Simulation summary

formula & symmetry & functional & remark & energy of mixing from SrGa6 and SrAl6 in the P4/mmm structure [meV/atom] \\
\hline
SrAl4Ga2 & #25 & MACE-MPA-0 (machine-learned potential) & doubtful: the cell and its end members may not have kept one structure & -25.36 \\
SrAlGa5 & #99 & DFT-PBEsol & doubtful: the cell and its end members may not have kept one structure & 7.103 \\